We ran r2SCAN meta-GGA on V3BeN (#63) and found that its formation energy is -0.75 eV/atom.